Computed values

Ru3HfC in Pm-3m, +1.6% biaxial strain parallel to (110) by LAK -> theoretical Eg 0.00 eV
InGa4P5 in Cm by GFN1-xTB (tight binding) -> Voigt–Reuss–Hill shear modulus 37.22 GPa, Hill-averaged Young's modulus 95.11 GPa, Poisson's ratio from the Hill-averaged bulk and shear moduli 0.278, Vickers hardness predicted by an empirical model 5.620 GPa, polycrystalline longitudinal sound velocity 5.521 km/s, transverse sound velocity vt of the polycrystalline aggregate 3.064 km/s
In2Ga3As2Bi3 in Imm2, -0.75% biaxial strain parallel to (001) by r2SCAN -> lattice parameter a 4.371 Å, cell length b 4.382 Å, cell length c 31.63 Å, crystal density 6.665 g/cc, average nearest-neighbor distance ⟨dNN⟩ 2.659 Å, smallest first-neighbour distance of indium 2.665 Å
ZrNiO3 in R-3 by SevenNet-0 (machine-learned potential) (remark: without LO-TO splitting) -> highest Γ-point phonon frequency 617 cm-1
AlB5N6 in P3m1, -3.6% biaxial strain parallel to (10-10) by GW (G0W0@PBE) -> theoretical min. direct gap 6.600 eV
Y3GeN in Pm-3m by HSE06 -> density of states within about 0.2 eV of the Fermi energy 0.450 states/eV per atom
La3Ru2Si3 in C2/m by r2SCAN -> ΔHf -0.65 eV per atom
CoAsS in Pmn2_1 by PET-OMat-S (machine-learned potential) -> ΔHf -0.44 eV per atom
Ga3B3As4P2 in P3m1 by M06-SX -> theoretical min. direct gap 0.933 eV
AgPt2Sc3 in P4/mmm by r2SCAN -> volume 18.5 Å3/atom
Co5Zr4Mg in P4/mmm by SevenNet-0 (machine-learned potential) -> volume 16.3 Å3/atom
ZnRu4Ni2Hf in Amm2 by r2SCAN -> longest Hf bond length in the first coordination shell 2.765 Å
BiAuSr in P4/nmm by PET-MAD-S 1.6 (machine-learned potential) -> ΔHf -0.75 eV per atom
PtMoSe3Te in Cm by rev-vdW-DF2 -> volume 22.2 Å3/atom
Bi2Sb4SeTe8 in Cm, +3.6% biaxial strain in the (001) plane, other dimensions held by GW (G0W0@r2SCAN) -> theoretical Eg 0.53 eV
Hg2Zn3MgTe6 in C2, +1.6% biaxial strain parallel to (001) by HSE06 -> theoretical min. direct gap 1.349 eV, strain energy 2.453 meV atom⁻¹, mean in-plane stress σ∥ (positive = tensile) 0.794 GPa
Cr3Sn2S8 in C2/m by PBEsol -> crystal density 4.179 g/cc, average nearest-neighbor distance ⟨dNN⟩ 2.387 Å, lattice parameter a 12.80 Å, cell length b 7.124 Å, cell length c 5.993 Å, β (conventional cell) 109.1 degrees
Pr2O2Te in P-3m1 by MACE-MPA-0 (machine-learned potential) -> bulk modulus B 77 GPa
CuMn4C2As in P-6m2, at the lattice parameters of Mn4AuC2As by r2SCAN -> C13 53.41 GPa, C33 125.3 GPa, C44 50.93 GPa, maximum site-projected spin moment 2.747 μ_B, Poisson's ratio from the Hill-averaged bulk and shear moduli 0.262, polycrystalline longitudinal sound velocity 5.045 km/s
Mo4CoRh in F-43m by PBEsol -> bulk modulus B 227 GPa
Sb2SSeTe in C2/m, -3% biaxial strain parallel to (100) by PBEsol+D3(BJ) -> theoretical Eg 0.00 eV
MoTiAs2 in Pmc2_1 by r2SCAN+SOC -> density of states within about 0.2 eV of the Fermi energy 0.394 states/eV per atom
GaPtMg in P-62m by WC (remark: doubtful: it includes the strain energy of another functional's geometry) -> ΔHf -0.73 eV per atom
BaGe3Te4 in Pm by r2SCAN -> ΔHf -0.50 eV per atom
Al2SnO5 in Pnnm by DD-PBE0 -> theoretical min. direct gap 5.711 eV
Ni3Pd2Cu in P-3m1, at 3 GPa by EAM (force field) -> volume 12.4 Å3/atom
AgC2N3 in Pnma, +2.4% biaxial strain parallel to (100) by r2SCAN -> strain energy 0.318 meV atom⁻¹, mean in-plane stress σ∥ (positive = tensile) 0.435 GPa
Co2S in Cmcm, pressurized to 8 GPa by PBEsol+DMFT -> theoretical Eg 0.00 eV
CdPbSn4Se6 in C2/m by r2SCAN -> E_onset (α = 10 μm⁻¹) 1.191 eV, reflectance (589 nm) 54.72 %, RI at 589 nm 4.911, k at 589 nm 2.906, RI at 193 nm 1.015, k at 193 nm 1.449
WC-type RuB, under uniaxial strain of +1.6% in the [11-20] direction by r2SCAN -> theoretical Eg 0.00 eV
V2ZrTe4 in C2/m by PBEsol (remark: not the ground state) -> average of the 8 shortest interatomic distances from the Zr site 2.915 Å
GaAg2PdSc4 in R-3m by HSE06 -> volume 19.3 Å3/atom